Calculated properties

- orthorhombic GePt2Si (No. 26), neutral Ge interstitial (Ge_i), 32-atom cell: r2SCAN meta-GGA maximum host-atom displacement 2.281 Å